DFT results

Within HSEsol, zinc-blende indium nitride (110) (7.1 Å film) is found to have a calculated bandgap energy of 1.28 eV. Measurements on bulk InN (zincblende, F-43m) find a band gap of 0.61 eV (direct).